At the DFT-r2SCAN level, the Ti-Nb-Bi compound Ti₂NbBi (P4/mmm) shows a net magnetic moment of 0.00 μB/atom. At the DFT-r2SCAN level, titanium oxide (Ti₁₃O₂₂) (Cmce) shows a net magnetic moment of 0.00 μB/atom.